crystal; functional; remark; Ru-I distance (new bond in the first product) [Å]; Ru-I Mayer bond order (new bond in the first product); Hirshfeld charge on the Ru in the first product [e]
the gas-phase protolysis RuCl4 + HI → RuCl3I + HCl; ωB97X-D3(BJ); a ground state's spin is unsure; 2.47; 1.24; 0.44